Crystal & Symmetry & Case & Method & Remark & Result \\
\hline
RhCo3Al4 & P4/mmm, #123 & +2.25% uniaxial deformation along [001], cell otherwise fixed & SOGGA & - & density of states within about 0.2 eV of the Fermi energy 0.533 states/eV per atom; E(ε) − E(0) 5.628 meV atom⁻¹; stress along the uniaxial loading direction (positive for tension) 6.673 GPa \\
Sn3Pt2Se10 & P-3m1 & - & r²SCAN+D3(BJ) & - & density of states within about 0.4 eV of the Fermi energy 0.098 states/eV per atom \\
La4IrSeS2 & P2/m, #10 & - & DFT (r2SCAN) & - & d_min(La–first shell) 2.861 Å; longest La–X distance (X = first-shell neighbor) 3.103 Å \\
Sc2AsSb & P4/mmm, #123 & - & DFT (PBEsol) & - & formation energy from the elements -1.1 eV atom⁻¹ \\
SrMn7O12 & Im-3 & -3% biaxial strain in the (001) plane & DFT-LDA & - & net spin moment 1.3 Bohr magnetons per atom \\
CoMnVS4 & Cm & spins parallel & DFT (PBEsol) & - & calculated VBM–CBM gap 0.0 eV \\
rutile VO2 & - & +1.5% [110] uniaxial strain & hybrid DFT (HSE06) & - & net spin moment 0.3 Bohr magnetons per atom \\
GeSb2Te4 & R3m, #160 & +2.4% uniaxial deformation along [11-20], cell otherwise fixed & DFT-LDA & - & calculated VBM–CBM gap 0.2 eV \\
FeCo4Zn5 & P4/mmm, #123 & - & DFT (PBEsol) & doubtful: it relaxed to a cell whose proportions differ from the given one's by over 8% & volume per atom 12 Å^3/atom \\
Hf2Ti2IrCu & P4/mmm, #123 & ε_biax = -1.2% in the (001) plane & r²SCAN+SOC & - & volume per atom 17 Å^3/atom \\
CaNi3O4 & Pm-3n, #223 & - & DFT (PBEsol) & - & density of states within about 0.4 eV of the Fermi energy 0.385 states/eV per atom \\
Ga7AlN2Sb6 & R3m, #160 & - & DFT (PBEsol) & - & volume per atom 24 Å^3/atom \\